Within rev-vdW-DF2, the band of the O-H stretch of OH bonded to Hf (one mode per cell) at the reacting site after the step (O)2Hf(NEtMe)2* + H2O → (O)2Hf(NEtMe)(OH)* + HNEtMe (earlier: Hf(NEtMe)4 binds at O-H and loses NEtMe as HNEtMe, then the grafted group loses NEtMe as HNEtMe to another O-H) on amorphous SiO$_{2}$ with 4.1 OH/nm² (1.5 nm² per periodic cell) (remark: one small patch, and a learned potential made the glass; the product may have lower forms) is found to have a mean length of the bonds involved in the stretch of 0.966 Å.